Within r²SCAN+rVV10, MoCl5 adsorbed on a full inhibitor layer of trimethylamine (bound by NMe3 → C3H8N* + ½ H2; 3.4 per nm²) on bare W(110) (1.48 nm² cell) is found to have a shortest distance from the molecule's Cl to the surface's W of 2.43 Å, a shortest distance from the molecule's Mo to the surface's W of 2.73 Å, a height of the precursor's Mo above the undisturbed layer's top heavy atom of -0.8 Å and a net Bader charge of the adsorbed molecule of -2.03 e.